Compound  System  Method  Remark  Enthalpy at 298 K relative to the separated reactants [kJ/mol]
reactant complex of the gas-phase protolysis Al(CH3CH(CH3)O)(CH3)2 + CH3C(O)OH → Al(CH3C(O)O)(CH3)2 + CH3CH(CH3)OH  S = 0  PBE0-D3(BJ)//ωB97X-D3(BJ)  not checked against measurements  -50.0
intermediate of the gas-phase reaction Hf(CH3)2Cp2 + SiCl(OSiH3)3 → Hf(CH3)2CpCl + Si(OSiH3)3(cyclo[CHCHCHCHCH])  singlet, whose only reacting bonds are the old Hf-C and the new Si-C; second reactant: a molecular model of a chloride; surface modeled: silica  r²SCAN-D4//ωB97X-D3(BJ)  not checked against measurements  121.0